Simulation summary

## Pd₅MnMg₄(110) slab in P4/mmm, no. 123, 4.3-Å-thick slab
HSE12s results
remark: not the ground state
calculated band gap: 0.0 eV

## VCaF₄ in I4₁md, no. 109, chlorine on the fluorine site (Cl(F)) (next to 1 Ca and 2 V), 1 out of 16
HSE06 hybrid DFT results
lattice constant c: 6.860 Å
mean distance from the doped site to its 3 nearest neighbours: 2.485 Å
change in volume per atom: 3.238 %

## ScSrP(100) slab in P4/nmm, no. 129, 10.4-Å-thick slab
HSE06 hybrid DFT results
calculated band gap: 0.0 eV

## hcp Mg, substitutional lead atom (PbMg), 1 out of 36
SevenNet-0 (machine-learned potential) results
substitution energy: -0.1 eV